DFT results

ScZrN (P-6m2, No. 187), biaxial ε_∥ = -0.75%, (11-20) plane | DFT-PBEsol | cell volume per atom 15.3 Å^3/atom
BaPdGe2 (R-3m, No. 166) | WC | DOS within ~0.2 eV of E_F 0.362 states/eV per atom | Fermi velocity averaged over the Fermi surface 5.600 10⁵ m/s
TaV3O10 (P1, No. 1) | DFT-PBEsol | average ε_∞ 7.568 | long-wavelength index of refraction (isotropic average) 2.751
TaVCu6Zn4 (I4/mmm, No. 139), P = 5 GPa | DFT-r2SCAN (remark: without LO-TO splitting) | highest-frequency Γ mode without LO–TO splitting 295 1/cm
Sn4SSeTe2 (R-3m) | DFT (LDA) | single-crystal elastic constant C44 53.94 GPa | ν_VRH 0.242 | speed of sound (longitudinal, polycrystalline) 3.959 km/s | isotropic aggregate V_S 2.310 km/s | elastic Debye temperature θ_D 253.5 K
YCu2Al3 (P6/mmm, No. 191) | DFT-PBEsol | formation energy -0.45 eV/atom
Sc2TiAl (Fm-3m) | DFT-HSE06 (remark: doubtful) | cell volume per atom 20.6 Å^3/atom
GaSeF (C2/m, No. 12) | SevenNet-l3i5+D3(BJ) (machine-learned potential) | minimum optical phonon frequency ω_min at the Γ point (imaginary modes negative) -77.45 1/cm
SrCaPt3Zn (R3m, No. 160), +1.5% [1-100] uniaxial strain | r2SCAN+SOC | cell volume per atom 19.2 Å^3/atom
K2NbRuO6 (Fm-3m, No. 225) | SevenNet-0 (machine-learned potential) | minimum optical phonon frequency ω_min at the Γ point (imaginary modes negative) 121.1 1/cm
ZrCoZnIn (F-43m) | MS2 (remark: doubtful: the gap is so narrow that the bands may be crossed or inverted) | calculated minimum direct band gap 0.726 eV
Cs2LaBiSe4 (P2/m, No. 10) | r2SCAN+D4 | calculated minimum direct band gap 2.252 eV
HfTaCu (P4/nmm) | DFT-PBEsol | formation energy 0.06 eV/atom
V2Co3Al (P4/mmm) | DFT-HSE06 | net magnetization 0.71 Bohr magnetons per atom
EuNiZnAl2 (I4mm, No. 107) | DFT-HSE06 (remark: without LO-TO splitting) | highest-frequency Γ mode without LO–TO splitting 295 1/cm
ScRhFeCd (I-4m2, No. 119) | DFT-r2SCAN (remark: doubtful: it relaxed to a cell whose proportions differ from the given one's by over 8%) | calculated band gap E_g 0.00 eV
BaAgGa3 (Fmm2) | DFT-HSE06 | cell volume per atom 23.3 Å^3/atom
Ti2AuNiAl2 (P-6m2, No. 187) | DFT-HSE06 | DOS within ~0.2 eV of E_F 0.659 states/eV per atom
Mg3BN3 (P4/mmm), at 10 GPa | B1WC | calculated minimum direct band gap 1.455 eV
HfAuAgZn (F-43m, No. 216) | DFT-HSE06 | minimum optical phonon frequency ω_min at the Γ point (imaginary modes negative) 97.77 1/cm
NaTaN2 (R-3m, No. 166) | DFT-r2SCAN | conduction-band effective mass 0.61 m_e
NaBeSb (P-6m2, No. 187) | DFT-r2SCAN (remark: without LO-TO splitting) | highest-frequency Γ mode without LO–TO splitting 535 1/cm
ordered RbMgAs0.5Sb0.5 (P4mm, No. 99) | PET-OMat-S (machine-learned potential) | formation energy -0.60 eV/atom
MoVS2Se2 (P3m1), at 4 GPa | HSE12s | max. atomic spin moment m_s 1.176 Bohr magnetons
InGa3PBi3 (Amm2, No. 38) | DFT (LDA) (remark: doubtful: it includes the strain energy of another functional's geometry) | formation energy 0.07 eV/atom
B2 MnRh, biaxial ε_∥ = +2.4%, (110) plane | DFT-PBEsol (remark: without LO-TO splitting) | highest-frequency Γ mode without LO–TO splitting 233 1/cm
C15 NbCr2 (Fd-3m, No. 227), -1.6% [001] uniaxial strain | DFT-HSE06 | DOS within ~0.2 eV of E_F 0.572 states/eV per atom | elastic strain energy 0.757 meV/atom | uniaxial stress (+ tensile, − compressive) -0.233 GPa
ordered Ga0.5Al0.5As0.75P0.25 (Cmm2, No. 35) | DFT-PBEsol | K_0 74 GPa
CoNi3Mn2 (P2/m, No. 10) | PBEsol+DMFT (remark: not the ground state) | largest long-lived d-shell local moment in the paramagnetic state 3.015 Bohr magnetons | maximum instantaneous local moment of a d shell 3.307 Bohr magnetons
AlGeSe (R-3m, No. 166) | PET-OMat-S+D3(BJ) (machine-learned potential) | minimum optical phonon frequency ω_min at the Γ point (imaginary modes negative) 50.13 1/cm
ZrTaSn2S4Se4 (C2/m, No. 12) | rVV10 | DOS within ~0.4 eV of E_F 0.275 states/eV per atom | mixing enthalpy with respect to P-3m1 ZrSnS2Se2 and P-3m1 TaSnS2Se2 -1.479 meV/atom
CdSe (R3m, No. 160) | DFT-HSE06 | calculated band gap E_g 1.50 eV; vs expt.: CdSe (phase not stated): band gap = 1.8 eV (bulk value)